Computed values

- TiBr₄ on Si-terminated C54 TiSi₂(111) with 8.8 preadsorbed Br atoms per nm², 1.36 nm² surface supercell: r2SCAN+rVV10//rev-vdW-DF2 (remark: the same calculation in rev-vdW-DF2 missed its lab check on clean surfaces; the surface itself rearranges; it may split as it lands; the layer has a lower arrangement that the search missed; the search may have missed a lower arrangement of the layer; may include a further rebuilding of the surface; the layer is metastable) binding energy to the surface (negative if bound) -0.49 eV
- SnBr4 adsorbed on hydroxylated α-Al2O3(0001), with 15.3 bridging OH per nm², coverage 0.73 per nm², intact: RPBE-D3//r2SCAN+rVV10 (remark: not checked against measurements; a bond of the surface opens) ΔE_ads (negative means binding) -0.76 eV
- ZnMe2 adsorbed on α-quartz SiO2(0001) with 9.7 geminal silanols per nm², coverage 0.70 × 10¹⁴ cm⁻², molecular state: rev-vdW-DF2//r2SCAN+rVV10 (remark: the same calculation in r2SCAN+rVV10 missed its lab check) ΔE_ads (negative means binding) -0.30 eV
- SiI₃OCH(CH₂N(CH₃)₂)(CH₃) adsorbed on Ni/Si-terminated NiSi(111): r2SCAN+rVV10//rev-vdW-DF2 (remark: the same calculation in rev-vdW-DF2 missed its lab check) binding energy to the surface (negative if bound) -1.99 eV, formation energy (against CH4(g), NH3(g), H2O(g), SiH4(g), HI(g) and H2(g)) 0.08 eV
- CH₄ adsorbed on hydroxylated m-HfO₂(001), 7.6 bridging OH nm⁻², coverage 0.95 × 10¹⁴ cm⁻², molecular state: RPBE-D3//r2SCAN+rVV10 (remark: not checked against measurements) ΔE_ads (negative means binding) -0.24 eV
- AlH₂(N(CH₃)₂) adsorbed at the Al/Rh-terminated (110) face of RhAl: optB88-vdW//rev-vdW-DF2 (remark: the same calculation in rev-vdW-DF2 missed its lab check) binding energy to the surface (negative if bound) -3.02 eV, energy of formation from Al(s), CH₄(g), NH₃(g) and H₂(g) -0.87 eV
- H₂O on Si(100)(2×1) with a single NH₂ and a single H on each dimer, the NH₂ groups aligned on one side of the row, coverage 0.85 × 10¹⁴ cm⁻², molecular state: ωB97M-V//r2SCAN+rVV10 (remark: not checked against measurements) ΔE_ads (negative means binding) -0.53 eV
- SiMe3(OH) adsorbed on Ru(0001), with a quarter layer of O in hcp hollows (2×2), coverage 0.99 × 10¹⁴ cm⁻², molecular state: rev-vdW-DF2 (remark: not checked against measurements) ΔE_ads (negative means binding) -1.13 eV
- HBr on the (110) surface of molybdenum precovered with 6.2 bromine atoms per nm², 1.12 nm² surface supercell: RPBE//rev-vdW-DF2 (remark: the same calculation in rev-vdW-DF2 missed its lab check on clean surfaces) binding energy to the surface (negative if bound) 0.21 eV, adsorption energy difference from the bare surface (positive if weaker) 0.17 eV
- octamethylcyclotetrasiloxane adsorbed on bare Cu(111), coverage 0.67 × 10¹⁴ cm⁻², molecular state: rev-vdW-DF2 (remark: the same calculation in r2SCAN+rVV10 missed its lab check) ΔE_ads (negative means binding) -0.71 eV
- H2 adsorbed on Si-terminated ZrSi2(021) (axes c < a < b): optB88-vdW//rev-vdW-DF2 (remark: the same calculation in rev-vdW-DF2 missed its lab check) binding energy to the surface (negative if bound) -0.11 eV
- PH₃ on the unpassivated, Ti-terminated (111) surface of TiN, coverage 1.08 × 10¹⁴ cm⁻², molecular state: rev-vdW-DF2 (remark: the same calculation in r2SCAN+rVV10 missed its lab check; at best metastable, as a reacted form is lower in r2SCAN+rVV10) ΔE_ads (negative means binding) -1.45 eV
- Ni(PF₃)₄_ad on the mixed Al–Ni termination of NiAl(110) already covered by Ni adatoms at an areal density of 21.9 nm⁻², 1.64 nm² surface supercell: r2SCAN+rVV10//rev-vdW-DF2 (remark: the same calculation in rev-vdW-DF2 missed its lab check on clean surfaces; may include the slab's own magnetism; the program warned about an electronic state) binding energy to the surface (negative if bound) -0.72 eV, adsorption energy difference from the bare surface (positive if weaker) -0.20 eV
- adsorbed SiH₃I on Si-terminated CoSi₂(111): optB88-vdW//rev-vdW-DF2 (remark: the same calculation in rev-vdW-DF2 missed its lab check) binding energy to the surface (negative if bound) -0.46 eV, formation energy (gas-phase references: SiH₄, HI, H₂) -1.12 eV
- Ru(EtCp)2 adsorbed on W(110), with half a layer of O in threefold hollows (2×1), coverage 0.88 per nm², intact: rev-vdW-DF2 (remark: not checked against measurements) ΔE_ads (negative means binding) -0.84 eV
- Cu(dmap)2 adsorbed on Al-terminated θ-CuAl2(001), dmap: 1-dimethylamino-2-propoxide: r2SCAN+rVV10//rev-vdW-DF2 (remark: the same calculation in rev-vdW-DF2 missed its lab check) binding energy to the surface (negative if bound) -4.61 eV, formation energy (reference states: Cu(s), CH₄(g), H₂O(g), NH₃(g), H₂(g)) 6.91 eV
- GaCl₃ adsorbed on the amorphous InGaZnO₄ surface carrying 6.9 OH per square nanometre, coverage 0.86 × 10¹⁴ cm⁻², molecular state: HSE06-D3//r2SCAN+rVV10 (remark: not checked against measurements; one small patch, and a learned potential made the glass; counts from the monomer, though the vapour can be largely dimers; the surface is metastable, as it has a lower form; at best metastable, as a reacted form is lower in r2SCAN+rVV10) ΔE_ads (negative means binding) -2.27 eV
- Al(Me-amd)I2 adsorbed on Al/Ir-terminated IrAl(110), Me-amd: N,N'-dimethylacetamidinate: RPBE//rev-vdW-DF2 (remark: the same calculation in rev-vdW-DF2 missed its lab check; an adsorbate has partly split; some starts fell apart, so it may be short-lived) binding energy to the surface (negative if bound) -0.53 eV, formation energy (reference states: Al(s), CH₄(g), NH₃(g), HI(g), H₂(g)) 1.69 eV
- HfI₄(ads) on β-Si₃N₄(0001), surface termination 6.0 NH₂/nm² + 6.0 NH/nm², coverage 0.67 × 10¹⁴ cm⁻², molecular state: HSE06-D3//r2SCAN+rVV10 (remark: not checked against measurements) ΔE_ads (negative means binding) -1.69 eV
- IrF6 adsorbed on Ir(111) precovered with 11.6 Al per nm², 1.03 nm² cell: RPBE//rev-vdW-DF2 (remark: the same calculation in rev-vdW-DF2 missed its lab check on clean surfaces; the surface itself rearranges; an adsorbed state may be short-lived; it may split as it lands; the search may have missed a lower arrangement of the layer) binding energy to the surface (negative if bound) -5.66 eV
- InCl₃ on the wurtzite ZnO (101̄0) surface, bare, coverage 0.75 × 10¹⁴ cm⁻², molecular state: HSE06-D3//r2SCAN+rVV10 (remark: not checked against measurements; counts from the monomer, though the vapour can be largely dimers) ΔE_ads (negative means binding) -3.60 eV
- SF₆ adsorbate on a bare β-Ga₂O₃(010) slab, coverage 0.73 × 10¹⁴ cm⁻², molecular state: rev-vdW-DF2//r2SCAN+rVV10 (remark: not checked against measurements; the surface is metastable, as it has a lower form) ΔE_ads (negative means binding) -0.26 eV
- InMe3 adsorbed on hydroxylated monoclinic ZrO2(-111), with 4.5 bridging OH per nm², coverage 0.75 × 10¹⁴ cm⁻², molecular state: rev-vdW-DF2//r2SCAN+rVV10 (remark: not checked against measurements; a bond of the surface opens) ΔE_ads (negative means binding) -1.02 eV
- CF2 adsorbed on bare β-Mo2N(001), coverage 0.69 per nm², intact: r2SCAN+rVV10 (remark: this method missed its lab check; the surface is metastable, as it has a lower form; at best metastable, as a reacted form is lower in r2SCAN+rVV10; a bond of the surface opens) ΔE_ads (negative means binding) -2.81 eV